compound; symmetry; system; method; distance from Ti to its nearest atom (in the bulk) [Å]; Löwdin charge of Ti (in the bulk) [e]; Hirshfeld moment of Ti (in the bulk) [μB]
cobalt; P6_3/mmc, #194; substitutional Ti solute on the Co site at the core of a basal-slip ⟨a⟩ edge dislocation, b = 1/3⟨11-20⟩, line direction ⟨1-100⟩, slip plane (0001), one defect per 8.7 Å of dislocation line; RPBE; 2.56; 0.12; 0.71